the aqueous cleavage of the Si-O bond of Si(C2H5)(OH)2-OSiH3 (a cluster model of a low-k film or a silane's monolayer) by HF, 3 further explicit waters, etchant at 1 mol/L, associative path
functional: ωB97M-V/SMD//B3LYP-D4
remark: this method missed its lab check
electronic energy ΔE of the product complex referenced to the free reactants: -48.7 kJ mol⁻¹

unmodified copper (100), ordered monolayer of the thiol C2H6S (R-SH → RS* + ½ H2, R = ethyl), 3.94 molecules per square nanometre, with 1 in the computational cell
functional: rev-vdW-DF2
remark: without the metal adatoms that real thiolates bind
average number of bonds to the surface: 4 per molecule
mean bond length between adsorbate S and surface Cu: 2.34 Å

substrate-free Hf₀.₅Zr₀.₅O₂ film 8 cation layers thick, cut parallel to the (011) plane of the non-polar Pbcn crystal, indices based on a 4.9 × 5.7 × 5.2 Å unit cell, layered Hf/Zr ordering, bare surfaces
functional: HSE06 on r2SCAN+rVV10 geometries
remark: this method missed its lab check; the k-mesh can miss a band edge
depth of the bulk valence band maximum below the higher of the two surface vacuum levels: 8.77 eV
bulk-based ionization potential (IP) of the surface with lower E_vac: 8.48 eV

Hf_Cu defect 1.0 Å beneath the Al-terminated (001) surface of θ-CuAl₂
functional: rev-vdW-DF2
remark: this method missed its lab check on pure metals; a whole plane shifted sideways, so it may depend on the slab's size; reference state: a host atom moved far off its site; reference state: metastable, as a structure with a displaced host atom lies lower
E_segr from a like site at 3.5 Å depth to this site (negative if exothermic): -0.88 eV

wurtzite GaN, gallium vacancy defect next to tin at the gallium position (VGa–SnGa), most stable configuration on the diffusion path
functional: DFT (r2SCAN)
remark: a rival form or path lies close; not checked against measurements
minimum eigenvalue of the elastic dipole tensor P(q = -2), electron chemical potential at the VBM (positive for a defect that expands the host): 9.0 eV
middle eigenvalue of the elastic dipole tensor, charge state -2, E_F at the valence band maximum (positive for lattice expansion): 10.0 eV
highest principal component of the elastic dipole tensor, P_max (charge state -2, Fermi level at the valence band maximum, positive for expansion of the host): 13.5 eV

the aqueous cleavage of the Si-O bond of Si(OH)3-OSiH3 (a cluster model of SiO2) by water (helped by HF), 3 further explicit waters, etchant at 1 mol/L, associative path
functional: r2SCAN-D4/SMD//B3LYP-D4
remark: this method missed its lab check; in ωB97M-V/SMD it lies below a neighboring minimum, so is no barrier from that side
Gibbs free energy of the second transition state (H transfer) relative to the separated reactants at 25 °C: 69.0 kJ mol⁻¹
Gibbs free energy of TS3 (H transfer) relative to the separated reactants at 25 °C: 70.4 kJ mol⁻¹
free energy of the Si–O bond-breaking transition state TS4 relative to the isolated reactants at 25 °C: 76.5 kJ mol⁻¹

indium zinc oxide (amorphous, 5 In per 1 Zn), In atom (bonded to 5 O; 2.68 Å from the defect) at interstitial H (charge -1; as a hydroxyl; nearest metals In at 2.7 Å, In at 2.8 Å, In at 2.8 Å, In at 2.8 Å and In at 2.9 Å)
functional: LAK on r2SCAN geometries
remark: such values missed their lab check, which had only other elements; a learned potential made the glass; metals trap two of the electrons, and in HSE06 such forms are almost never as stable as charge +1; includes a lasting rearrangement of the glass
¹¹⁵In quadrupolar coupling constant C_Q: 158 MHz

trigonal LiNbO₃, fluorine at the oxygen position (FO)
functional: DD-RSH-CAM
remark: this method missed its lab check on levels
zero-phonon line energy E_ZPL for capture of a hole by the defect with charge 0: 5.13 eV
d_FC (hole capture, initial charge state 0): 1.13 eV
mean phonon energy ħω for hole capture at q = 0: 88 meV
lower bound on the HR factor for hole capture at charge 0: 12.8
classical hole capture barrier from the configuration coordinate diagram (initial charge 0): 3.53 eV
emission peak energy for radiative hole capture in charge state 0: 4.00 eV

tantalum silicide (Ta₂Si) (space group No. 140), monocrystalline with (111) top facet, current flow along [10-1], zero surface specularity
functional: r2SCAN + a Boltzmann size-effect model
remark: not checked against measurements; its bulk resistivity comes from a calculation that missed its lab check
thin-film resistivity at 295 K and 5 nm thickness: 55.0 μΩ-cm
thin-film resistivity at 295 K and 10 nm thickness: 45.6 μΩ-cm
thin-film resistivity at 295 K and 20 nm thickness: 40.9 μΩ-cm

bare Si(100) slab with p(2×2) dimer buckling, C atom (bonded to 3 H and C) of intact adsorbed Pt(MeCp)Me3, areal coverage of 0.85 per square nanometer
functional: r2SCAN+rVV10
remark: partly dissociated, with a bond stretched by over 18%; at best metastable, as a reacted form is lower
C–H bond length: 1.09 Å
interatomic distance between bonded C atoms: 1.49 Å
height h above the top non-H atom of the adsorbate-free slab: 3.6 Å

bare Ru(0001) slab, reaction Ru(tmm)(CO)3 → C7H5O3Ru* + H* (by C-H scission; Ru(tmm)(CO)3 = tricarbonyl(trimethylenemethane)ruthenium) at a full inhibitor layer of butylphosphonic acid (bound by BuPO3H2 → PC4H10O3* + ½ H2; 5.7 per nm²), 1.57 nm² slab cell, gas phase at 10 Pa
functional: transition-state theory on rev-vdW-DF2//r2SCAN+rVV10
remark: not checked against measurements; a surface atom is drawn up, over an unknown barrier; from a constrained structure, not a true saddle; its electronic state is in doubt; the final products' energy is unknown; the reference layer relaxed to a lower form; with estimated vibrations
log₁₀ of the net reaction rate per surface site (s⁻¹) at 150 °C, side reactions ignored: -95.6
log₁₀ of the net reaction rate per surface site (s⁻¹) at 250 °C, side reactions ignored: -77.5
log₁₀ of the net reaction rate per surface site (s⁻¹) at 350 °C, side reactions ignored: -65.3

As-doped 4H-SiC (P6₃mc, 1.3×10²¹ cm⁻³, 2.78% of Si sites substituted), charge-neutral periodic doping, quasicubic site bonded to 4 carbon atoms, cell fixed to the undoped r2SCAN lattice, dopant site symmetry 3m, no spin-orbit interaction
functional: TASK on r2SCAN geometries
remark: the same calculation in HSE06 missed its lab check; another form is close in energy, and other methods may prefer it
calculated energy gap change due to doping, between the band edges of host character: -0.055 eV

gas-phase reaction Si(nPr)(OMe)3 + HF → Si(nPr)F(OMe)2 + MeOH
functional: transition-state theory on ωB97M(2)//PBE0-D3(BJ)
remark: not checked against measurements; the barrier from the reactants' complex may be much higher
decadic logarithm of the rate per molecule (s⁻¹) at T = 200 °C with 100 Pa of the co-reactant: -4.2
decadic logarithm of the rate per molecule (s⁻¹) at T = 300 °C with 100 Pa of the co-reactant: -3.1
decadic logarithm of the rate per molecule (s⁻¹) at T = 400 °C with 100 Pa of the co-reactant: -2.3

bare Mo(110) slab, Mo(C6H6)2 adsorbed, 1.12 nm² slab cell, gas phase at 10 Pa
functional: transition-state theory on rev-vdW-DF2//r2SCAN+rVV10
remark: this method missed its lab check on desorption; a structure isn't fully relaxed; crowded by its periodic images; the adsorbed molecule has a nearly broken bond
log10 of the equilibrium fractional coverage by the intact molecule at 250 °C, ignoring reactions: 0.0

amorphous In-Ga oxide (In:Ga = 1:1), In atom (bonded to 5 O at 2.08 to 2.26 Å), defect-free, quenched sample 2
functional: DFT (r2SCAN)
remark: such values missed their lab check, which had only other elements; a learned potential made the glass
¹¹⁵In quadrupolar coupling constant C_Q: 185 MHz
quadrupolar asymmetry parameter η_Q: 0.56

Al-on-Zn substitutional defect near the amorphous HfO₂/amorphous InGaZn₄O₇ heterointerface, d_int = 6.8 Å (in a-InGaZn₄O₇, from interface #1)
functional: TASK
remark: one site in one model; shallow levels aren't counted
equilibrium charge state over the entire bandgap of amorphous InGaZn₄O₇: 1 e

CH₃CHCH₂* → CH₂CHCH₂* + H* on Ir(211) already carrying 3.7 × 10¹⁴ O adatoms/cm², lateral cell area: 1.09 nm²
functional: optB88-vdW//rev-vdW-DF2
remark: not checked against measurements
ΔE of reaction with adsorbates at infinite separation: -0.24 eV

perovskite SrTiO₃ with 1 Sr replaced by La and 1 Ti by Al in a supercell of 4 formula units, lowest arrangement found, (001) film clamped to the lattice of SrRuO3, space group P1, pseudocubic axes a ≤ b
functional: DFT-LDA
remark: not checked against measurements; for one orientation of the dopants; omits the quantum motion that keeps real SrTiO3 non-polar; includes local shifts around the defects
average polar displacement of Ti along a: 0.020 Å
mean polar off-centring of titanium along the b axis: 0.005 Å
mean Ti polar displacement along the c axis: 0.007 Å

alpha-Si₃N₄, phosphorus in an interstitial position (Pᵢ)
functional: r2SCAN with HSE06 band edges
remark: a lower state may be missing; the host's gap may be too narrow
E(−1/−3) - E_VBM: 4.93 eV
E_CBM - E(−1/−3): 1.20 eV

isolated neutral Cr–Ge atom pair, lowest-energy spin-unrestricted solution found
functional: scalar-relativistic r2SCAN
⟨S²⟩ at 0.25 Å: 0.00
⟨S²⟩ at 0.3 Å: 0.00
⟨S²⟩ at 0.35 Å: 0.00
⟨S²⟩ at 0.4 Å: 0.00
⟨S²⟩ at 0.45 Å: 0.00
⟨S²⟩ at 0.5 Å: 0.00

wurtzite AlN (space group P63mc), C on Al's site, charge +2, spin 1/2, about Cs symmetry, nucleus: Al with 4 N at 1.88 to 1.90 Å, 3.37 Å from the atom with the most spin
functional: PBEsol on HSE06 geometries
remark: the isotropic part lacks core polarization
isotropic component of the aluminum-27 hyperfine interaction: 0.61 MHz
²⁷Al anisotropic hyperfine constant b (A∥ = a + 2b): 0.56 MHz

the reaction SiHI2* → SiI2* + H* on Ni/Si-terminated NiSi(111)
functional: rev-vdW-DF2
remark: this method missed its lab check; the surface itself rearranges; no saddle, as the path falls straight to the products
top of the proposed energy profile, referenced to the adsorbed reactant: 0.25 eV

hydroxylated m-ZrO₂(-111) surface at a bridging OH coverage of 4.5 nm⁻², band of the O-H stretch of OH bonded to two Zr (5 modes per cell) at the reacting site before the step O-H* + HfCl4 → O-HfCl3* + HCl, A_cell = 1.3 nm²
functional: r2SCAN+rVV10
remark: not checked against measurements
out-of-plane IR intensity per cell: 37 km/mol

a shorted capacitor of tetragonal (P4mm) PbTiO3 (001) between RuO2-ended SrRuO3(001) electrodes, 17 cation planes thick, ending in PbO, at -2% biaxial strain, cubic perovskite SrRuO3 strained to fit the film, abrupt single-domain model, at the interface that the polarization points away from
functional: r2SCAN+rVV10
remark: not checked against measurements
interfacial O–Ru contact density (O in the film, Ru in the electrode): 6.9 per nm²
minimum O(film)–Ru(electrode) interatomic distance d_min: 1.92 Å
mean contact distance between the film's oxygen and the electrode's ruthenium atoms: 1.92 Å